Simulation summary

We ran HSE06+SOC on positive charge carriers (holes) in Rb<sub>3</sub>CuO<sub>2</sub> (space group P2<sub>1</sub>/c) (remark: The holes are so heavy that they may hop rather than move in bands, which the calculation assumes) and found that its peak thermoelectric power factor per relaxation time at 300 K is 2.4 ×10¹⁰ W/(m K² s), its peak thermoelectric power factor per relaxation time at 600 K is 2.3 ×10¹⁰ W/(m K² s) and its peak thermoelectric power factor per relaxation time at 900 K is 2.1 ×10¹⁰ W/(m K² s).

When conduction electrons in CaSc<sub>2</sub>S<sub>4</sub> (space group Pnma) is calculated with HSE06+SOC, the peak τ-scaled power factor σS²/τ at 300 K under the constraint abs(S) ≥ 100 μV K⁻¹ is 4.2 ×10¹⁰ W/(m K² s).

We ran r2SCAN+SOC on positive charge carriers (holes) in WMoSe<sub>3</sub>S (space group P-6m2) (remark: The undoped crystal's own electrons and holes change the coefficient by 10 μV/K or more up to 10¹⁸ per cm³ at 600 K and up to 10¹⁹ at 900 K, and the second set's often at heavier doping and lower temperature too. Those values, of which some even have their sign reversed, hang on the gap, and on giving electrons and holes the same relaxation time. r2SCAN usually makes a gap too narrow. HSE06 gives these bands a gap of 0.79 eV) and found that its peak τ-scaled power factor σS²/τ at 600 K under the constraint abs(S) ≥ 100 μV K⁻¹ is 11 ×10¹⁰ W/(m K² s).

When positive charge carriers (holes) in Mg<sub>4</sub>CdTe<sub>5</sub> (space group P3m1) is calculated with r2SCAN+SOC, the peak τ-scaled power factor σS²/τ at 300 K under the constraint abs(S) ≥ 100 μV K⁻¹ is 1.4 ×10¹⁰ W/(m K² s), the peak τ-scaled power factor σS²/τ at 600 K under the constraint abs(S) ≥ 100 μV K⁻¹ is 4.6 ×10¹⁰ W/(m K² s) and the peak τ-scaled power factor σS²/τ at 900 K under the constraint abs(S) ≥ 100 μV K⁻¹ is 10 ×10¹⁰ W/(m K² s).

We ran r2SCAN+SOC on conduction electrons in GeAs<sub>4</sub>Se<sub>7</sub> (space group P-3m1) (remark: The undoped crystal's own electrons and holes change the coefficient by 10 μV/K or more up to 10¹⁸ per cm³ at 600 K and up to 10¹⁹ at 900 K, and the second set's often at heavier doping and lower temperature too. Those values hang on the gap, and on giving electrons and holes the same relaxation time. r2SCAN usually makes a gap too narrow. HSE06 gives these bands a gap of 0.66 eV) and found that its peak thermoelectric power factor per relaxation time at 300 K is 14 ×10¹⁰ W/(m K² s), its peak thermoelectric power factor per relaxation time at 600 K is 39 ×10¹⁰ W/(m K² s) and its peak thermoelectric power factor per relaxation time at 900 K is 58 ×10¹⁰ W/(m K² s).

When holes in PdP2 (space group C2/c) is calculated with HSE06+SOC, the peak thermoelectric power factor per relaxation time at 300 K is 26 ×10¹⁰ W/(m K² s), the peak thermoelectric power factor per relaxation time at 600 K is 59 ×10¹⁰ W/(m K² s) and the peak thermoelectric power factor per relaxation time at 900 K is 91 ×10¹⁰ W/(m K² s).

When holes in Sr2Zn2Sb2O (space group P63/mmc) is calculated with r2SCAN+SOC (remark: The undoped crystal's own electrons and holes change the coefficient by 10 μV/K or more up to 10¹⁸ per cm³ at 900 K, and the second set's often at heavier doping and lower temperature too. Those values hang on the gap, and on giving electrons and holes the same relaxation time. r2SCAN usually makes a gap too narrow. HSE06 gives these bands a gap of 0.94 eV), the peak thermoelectric power factor per relaxation time at 300 K is 2.4 ×10¹⁰ W/(m K² s).

When holes in LaMgB3O7 (space group Cmme) is calculated with HSE06+SOC, the peak thermoelectric power factor per relaxation time at 300 K is 14 ×10¹⁰ W/(m K² s), the peak thermoelectric power factor per relaxation time at 600 K is 24 ×10¹⁰ W/(m K² s) and the peak thermoelectric power factor per relaxation time at 900 K is 28 ×10¹⁰ W/(m K² s).

We ran HSE06+SOC on electrons in As2TeSe2 (space group R3m) and found that its peak τ-scaled power factor σS²/τ at 600 K under the constraint abs(S) ≥ 100 μV K⁻¹ is 43 ×10¹⁰ W/(m K² s).

We ran HSE06+SOC on positive charge carriers (holes) in KLiBeF<sub>4</sub> (space group P6<sub>3</sub>) (remark: The holes are so heavy that they may hop rather than move in bands, which the calculation assumes) and found that its peak thermoelectric power factor per relaxation time at 300 K is 13 ×10¹⁰ W/(m K² s) and its peak thermoelectric power factor per relaxation time at 600 K is 12 ×10¹⁰ W/(m K² s).

When positive charge carriers (holes) in Zn<sub>5</sub>Se<sub>4</sub>S (space group P3m1) is calculated with r2SCAN+SOC, the peak τ-scaled power factor σS²/τ at 300 K under the constraint abs(S) ≥ 100 μV K⁻¹ is 2.6 ×10¹⁰ W/(m K² s) and the peak τ-scaled power factor σS²/τ at 600 K under the constraint abs(S) ≥ 100 μV K⁻¹ is 12 ×10¹⁰ W/(m K² s).

When positive charge carriers (holes) in BaTa<sub>2</sub>O<sub>3</sub>(AsO<sub>4</sub>)<sub>2</sub> (space group R-3m) is calculated with HSE06+SOC, the peak thermoelectric power factor per relaxation time at 600 K is 26 ×10¹⁰ W/(m K² s) and the peak thermoelectric power factor per relaxation time at 900 K is 29 ×10¹⁰ W/(m K² s).

We ran HSE06+SOC on conduction electrons in C<sub>12</sub>H<sub>16</sub>Br<sub>2</sub>N<sub>2</sub>Na<sub>2</sub>O<sub>7</sub>S<sub>2</sub> (space group C2) (remark: The electrons are so heavy that they may hop rather than move in bands, which the calculation assumes) and found that its peak thermoelectric power factor per relaxation time at 600 K is 9.7 ×10¹⁰ W/(m K² s) and its peak thermoelectric power factor per relaxation time at 900 K is 9.1 ×10¹⁰ W/(m K² s).

When positive charge carriers (holes) in NH<sub>4</sub>GaF<sub>4</sub> (space group I4/mcm) is calculated with HSE06+SOC, the peak thermoelectric power factor per relaxation time at 300 K is 9.5 ×10¹⁰ W/(m K² s).

We ran HSE06+SOC on holes in BaBiO2I (space group Cmcm) and found that its peak thermoelectric power factor per relaxation time at 300 K is 7.9 ×10¹⁰ W/(m K² s), its peak thermoelectric power factor per relaxation time at 600 K is 18 ×10¹⁰ W/(m K² s) and its peak thermoelectric power factor per relaxation time at 900 K is 28 ×10¹⁰ W/(m K² s).

We ran HSE06+SOC on holes in Ca4Mg4Fe3H22 (space group P-43m) (remark: The holes are so heavy that they may hop rather than move in bands, which the calculation assumes) and found that its peak thermoelectric power factor per relaxation time at 300 K is 6.8 ×10¹⁰ W/(m K² s), its peak thermoelectric power factor per relaxation time at 600 K is 7.5 ×10¹⁰ W/(m K² s) and its peak thermoelectric power factor per relaxation time at 900 K is 8.7 ×10¹⁰ W/(m K² s).

When positive charge carriers (holes) in Ba<sub>8</sub>Bi<sub>4</sub>OF<sub>2</sub> (space group I4/mmm) is calculated with HSE06+SOC, the peak thermoelectric power factor per relaxation time at 300 K is 3.2 ×10¹⁰ W/(m K² s), the peak thermoelectric power factor per relaxation time at 600 K is 7.9 ×10¹⁰ W/(m K² s) and the peak thermoelectric power factor per relaxation time at 900 K is 11 ×10¹⁰ W/(m K² s).

We ran HSE06+SOC on positive charge carriers (holes) in NaZn(SO<sub>4</sub>)F (space group C2/c) and found that its peak thermoelectric power factor per relaxation time at 300 K is 13 ×10¹⁰ W/(m K² s), its peak thermoelectric power factor per relaxation time at 600 K is 20 ×10¹⁰ W/(m K² s) and its peak thermoelectric power factor per relaxation time at 900 K is 21 ×10¹⁰ W/(m K² s).

We ran HSE06+SOC on positive charge carriers (holes) in NaZnAs (space group P4/nmm) and found that its peak thermoelectric power factor per relaxation time at 300 K is 17 ×10¹⁰ W/(m K² s), its peak thermoelectric power factor per relaxation time at 600 K is 52 ×10¹⁰ W/(m K² s) and its peak thermoelectric power factor per relaxation time at 900 K is 84 ×10¹⁰ W/(m K² s).

We ran HSE06+SOC on positive charge carriers (holes) in vacancy-ordered double perovskite Cs<sub>2</sub>PtBr<sub>6</sub> and found that its peak thermoelectric power factor per relaxation time at 300 K is 16 ×10¹⁰ W/(m K² s), its peak thermoelectric power factor per relaxation time at 600 K is 32 ×10¹⁰ W/(m K² s) and its peak thermoelectric power factor per relaxation time at 900 K is 37 ×10¹⁰ W/(m K² s).

When conduction electrons in Pb<sub>2</sub>ZrTiO<sub>6</sub> (space group P4mm) is calculated with HSE06+SOC, the peak τ-scaled power factor σS²/τ at 300 K under the constraint abs(S) ≥ 100 μV K⁻¹ is 2.4 ×10¹⁰ W/(m K² s) and the peak τ-scaled power factor σS²/τ at 600 K under the constraint abs(S) ≥ 100 μV K⁻¹ is 6.8 ×10¹⁰ W/(m K² s).

When positive charge carriers (holes) in Ba<sub>3</sub>Zn<sub>6</sub>Si<sub>4</sub>TeO<sub>20</sub> (space group C2/m) is calculated with HSE06+SOC, the peak thermoelectric power factor per relaxation time at 900 K is 9.8 ×10¹⁰ W/(m K² s).

We ran r2SCAN+SOC on electrons in C4H10CaN2O10 (space group C2/c) (remark: The electrons are so heavy that they may hop rather than move in bands, which the calculation assumes) and found that its peak thermoelectric power factor per relaxation time at 600 K is 5.8 ×10¹⁰ W/(m K² s) and its peak thermoelectric power factor per relaxation time at 900 K is 5.2 ×10¹⁰ W/(m K² s).

When conduction electrons in HfAl<sub>4</sub>C<sub>4</sub> (space group P-3m1) is calculated with r2SCAN+SOC (remark: The undoped crystal's own electrons and holes change the coefficient by 10 μV/K or more up to 10²⁰ per cm³ at 300 K, up to 10²¹ at 600 K and up to 10²¹ at 900 K, and the second set's often at heavier doping and lower temperature too. Those values, of which some even have their sign reversed, hang on the overlap, and on giving electrons and holes the same relaxation time. r2SCAN can close a real gap), the peak thermoelectric power factor per relaxation time at 300 K is 0.29 ×10¹⁰ W/(m K² s), the peak thermoelectric power factor per relaxation time at 600 K is 1.1 ×10¹⁰ W/(m K² s) and the peak thermoelectric power factor per relaxation time at 900 K is 2.1 ×10¹⁰ W/(m K² s).

When positive charge carriers (holes) in Sr<sub>6</sub>P<sub>3</sub>N (space group R-3) is calculated with r2SCAN+SOC (remark: The undoped crystal's own electrons and holes change the coefficient by 10 μV/K or more up to 10¹⁸ per cm³ at 900 K, and the second set's often at heavier doping and lower temperature too. Those values hang on the gap, and on giving electrons and holes the same relaxation time. r2SCAN usually makes a gap too narrow; The holes are so heavy that they may hop rather than move in bands, which the calculation assumes), the peak thermoelectric power factor per relaxation time at 600 K is 3.6 ×10¹⁰ W/(m K² s) and the peak thermoelectric power factor per relaxation time at 900 K is 4.3 ×10¹⁰ W/(m K² s).

When holes in C12H21N2NaS (space group P-1) is calculated with r2SCAN+SOC (remark: The holes are so heavy that they may hop rather than move in bands, which the calculation assumes), the peak thermoelectric power factor per relaxation time at 300 K is 2.7 ×10¹⁰ W/(m K² s) and the peak thermoelectric power factor per relaxation time at 600 K is 2.0 ×10¹⁰ W/(m K² s).

We ran r2SCAN+SOC on conduction electrons in BaWO<sub>4</sub> (space group P2<sub>1</sub>/c) (remark: The electrons are so heavy that they may hop rather than move in bands, which the calculation assumes) and found that its peak thermoelectric power factor per relaxation time at 600 K is 3.8 ×10¹⁰ W/(m K² s) and its peak thermoelectric power factor per relaxation time at 900 K is 3.5 ×10¹⁰ W/(m K² s).

We ran r2SCAN+SOC on positive charge carriers (holes) in anti-Ruddlesden–Popper Ba<sub>4</sub>As<sub>2</sub>O (remark: The undoped crystal's own electrons and holes change the coefficient by 10 μV/K or more up to 10¹⁸ per cm³ at 900 K, and the second set's often at heavier doping and lower temperature too. Those values hang on the gap, and on giving electrons and holes the same relaxation time. r2SCAN usually makes a gap too narrow. HSE06 gives these bands a gap of 1.13 eV) and found that its peak τ-scaled power factor σS²/τ at 300 K under the constraint abs(S) ≥ 100 μV K⁻¹ is 4.0 ×10¹⁰ W/(m K² s).

When conduction electrons in ZnS (space group P3m1) is calculated with HSE06+SOC, the peak thermoelectric power factor per relaxation time at 300 K is 1.8 ×10¹⁰ W/(m K² s), the peak thermoelectric power factor per relaxation time at 600 K is 4.5 ×10¹⁰ W/(m K² s) and the peak thermoelectric power factor per relaxation time at 900 K is 8.3 ×10¹⁰ W/(m K² s).

We ran HSE06+SOC on conduction electrons in LaPdSbO<sub>6</sub> (space group P-31c) and found that its peak thermoelectric power factor per relaxation time at 900 K is 32 ×10¹⁰ W/(m K² s).

When electrons in C6H6CaCl2N2O (space group Pc) is calculated with r2SCAN+SOC, the peak thermoelectric power factor per relaxation time at 600 K is 8.0 ×10¹⁰ W/(m K² s) and the peak thermoelectric power factor per relaxation time at 900 K is 8.1 ×10¹⁰ W/(m K² s).

We ran HSE06+SOC on positive charge carriers (holes) in hexagonal Ge<sub>2</sub>Sb<sub>2</sub>Te<sub>5</sub> (space group P-3m1) and found that its peak thermoelectric power factor per relaxation time at 300 K is 21 ×10¹⁰ W/(m K² s), its peak thermoelectric power factor per relaxation time at 600 K is 52 ×10¹⁰ W/(m K² s) and its peak thermoelectric power factor per relaxation time at 900 K is 77 ×10¹⁰ W/(m K² s).